DFT results

In$_{2}$AsSe (P4/mmm, No. 123) / r²SCAN / G: 38 GPa / E: 97 GPa
Ca2Co3O8 (P-1) / r2SCAN+U / G: 61 GPa / E: 160 GPa
Fe$_{2}$Co$_{2}$Al$_{7}$ intermetallic (C2/m, No. 12) / r²SCAN / G: 90 GPa / E: 222 GPa
sodium zinc oxide (Na$_{2}$ZnO$_{2}$) (P2$_{1}$/c, No. 14) / r²SCAN / G: 33 GPa / E: 84 GPa
barium manganese oxide (Ba$_{2}$Mn$_{2}$O$_{5}$) (Ama2, No. 40) / r2SCAN+U / G: 57 GPa / E: 142 GPa
rubidium magnesium telluride (Rb$_{2}$MgTe$_{2}$) (Ibam, No. 72) / r²SCAN / G: 7 GPa / E: 19 GPa
tantalum molybdenum nitride (TaMoN) (P4/nmm, No. 129) / r²SCAN / G: 182.4 GPa / E: 461 GPa
Al$_{2}$GaNa$_{4}$Si$_{3}$O$_{12}$I (Cc, No. 9) / r²SCAN / G: 29 GPa / E: 74 GPa
gadolinium gallium oxide (Gd$_{3}$GaO) (Pm$\bar{3}$m, No. 221) / r²SCAN / G: 48 GPa / E: 121 GPa
NiAuBi2 (P-3m1) / r2SCAN+rVV10 / G: 28 GPa / E: 76 GPa
BiSc3Te2 (R-3m) / r²SCAN / G: 38 GPa / E: 95 GPa
scandium sulfide (Sc$_{2}$S) (P4/nmm, No. 129) / r²SCAN / G: 50 GPa / E: 124 GPa
MnSn intermetallic (P6/mmm, No. 191) / r²SCAN / G: 48 GPa / E: 116 GPa
V$_{2}$Ba$_{3}$O$_{3}$S$_{4}$ (P6$_{3}$, No. 173) / r2SCAN+rVV10 / G: 21 GPa / E: 56 GPa
PtSi$_{3}$P$_{2}$ (P1, No. 1) / r²SCAN / G: 91 GPa / E: 223 GPa
BaSrHfSnO6 (F-43m) / r2SCAN+rVV10 / G: 105 GPa / E: 263 GPa
CaAg$_{4}$Al intermetallic (Cmmm, No. 65) / r²SCAN / G: 30 GPa / E: 80 GPa
zinc tantalum oxide (ZnTaO$_{3}$) (P$\bar{3}$1m, No. 162) / r²SCAN / G: 33 GPa / E: 89 GPa
GaGe2Sb (R3m) / r²SCAN / G: 41 GPa / E: 100 GPa
Sr2MgGe3 (Pnma) / r²SCAN / G: 18 GPa / E: 47 GPa
platinum rhodium telluride (PtRhTe$_{3}$) (R$\bar{3}$m, No. 166) / r2SCAN+D4 / G: 31 GPa / E: 80 GPa
tantalum telluride (Ta$_{2}$Te$_{9}$) (P$\bar{1}$, No. 2) / r2SCAN+rVV10 / G: 10 GPa / E: 27 GPa
Ga$_{5}$As$_{3}$Te$_{3}$ (Pmm2, No. 25) / r²SCAN / G: 32 GPa / E: 78 GPa
indium chromium technetium selenide (InCr$_{3}$Tc$_{2}$Se$_{8}$) (R$\bar{3}$m, No. 166) / r²SCAN / G: 25 GPa / E: 68 GPa
niobium selenide (Nb$_{5}$Se$_{4}$) (I4/m, No. 87) / r²SCAN / G: 54 GPa / E: 141 GPa
Lu$_{5}$NiPb$_{3}$ intermetallic (P6$_{3}$/mcm, No. 193) / r²SCAN / G: 39 GPa / E: 97 GPa
Hf2C (P-3m1) / r²SCAN / G: 65 GPa / E: 171 GPa
BaCaAlF7 (P2/c) / r²SCAN / G: 30 GPa / E: 80 GPa
Bi$_{3}$O$_{3}$Se (R$\bar{3}$, No. 148) / r²SCAN / G: 24 GPa / E: 57 GPa
yttrium manganese oxide (Y$_{3}$MnO$_{7}$) (C222$_{1}$, No. 20) / r²SCAN / G: 85 GPa / E: 215 GPa
La2O2Te (P-3m1) / r2SCAN+rVV10 / G: 47 GPa / E: 121 GPa
MgPd$_{2}$Sn$_{2}$ intermetallic (Pmmn, No. 59) / r²SCAN / G: 37 GPa / E: 98 GPa